| Formula | Symmetry | System | Functional | Remark | Result |
|---|---|---|---|---|---|
| WSSe | - | Cr on the W site in a sheet, x_Cr = 14.3% | DFT (PBE) | doubtful | calculated largest energy gap near the Fermi level 1.410 eV; calculated electronic gap between occupied and empty levels 1.410 eV |
| monoclinic Nb4C4N | No. 8 | - | PET-OMat-S (machine-learned potential) | - | polycrystalline transverse sound velocity 4.718 km s⁻¹; elastic Debye temperature θ_D 677.0 K |
| fcc palladium | - | neutral interstitial N atom, 27-site supercell | revPBE | doubtful | DOS near E_F (about ±0.4 eV) 1.343 states/eV per atom |
| orthorhombic ZnSiO3 (zinc metasilicate) | No. 44 | N on the O site (site 4 of 4), x_N = 16.7% | DFT (PBEsol) | - | total magnetization of the cell 1 μ_B; maximum site-projected spin moment 0.460 μ_B |